Calculated properties

compound	space group	system	theory	remark	result
YTa$_2$Ni$_2$	I4/mmm	-	HSE	without LO-TO splitting	highest zone-center phonon frequency 246 cm-1
LaPdSi	P$\bar{6}$m2	+1.2% uniaxial strain along [1-100]	LDA (VWN)	-	computed band gap 0.0 eV
Ca$_2$TaNbO$_7$	Cm	-	GGA-PBEsol	-	hole mass (harmonic mean over directions) 1.723 m_e; shear modulus (Hill average) 30.55 GPa; Young's modulus (Hill average) 82.63 GPa; highest zone-centre vibration of the computed cell 878.9 cm⁻¹; energy of mixing from Ca2Nb2O7 and Ca2Ta2O7 in the C2/m structure -0.023 meV/atom; Poisson's ratio (Hill average) 0.352
TaW$_5$	Cmmm	-2.4% uniaxial strain along [001]	GGA-PBEsol	-	lowest optical phonon at the zone centre (negative if imaginary) 148.2 cm⁻¹